Calculated properties

spinel Y2CdS4 in Fd-3m, no. 227, at 1 gigapascals; DFT-PBEsol; V/N 24.3 Å3/atom